Simulation summary

Calculations on neutral antisite P on the In sublattice (P_In) (site 4 of 4) in In7NP6 (space group Imm2) (supercell size: 28 atoms) with vdW-DF-C09 yield a calculated energy of the lowest unoccupied state relative to the highest occupied state of 0.150 eV.
With r2SCAN meta-GGA, we obtain for HfTiF6 (space group Fm-3m) (remark: doubtful: the run may have ended in a false, metastable or unconverged electronic or spin state) a near-Fermi-level density of states (DOS, window half-width ≈ 0.4 eV) of 0.474 states/eV per atom.
Calculations on substitutional Be on the Sn site (Be_Sn) in SnMn3 (space group P63/mmc) (site fraction 1/6) with PBEsol+DMFT yield a maximum dynamically screened moment of a d shell in the paramagnetic state of 2.031 μ_B and a highest instantaneous on-site magnetic moment of the d electrons of 2.685 μ_B.
Calculations on WPt3 (space group Pmmn) with EAM (force field) yield a cell volume per atom of 16.0 Å³ per atom.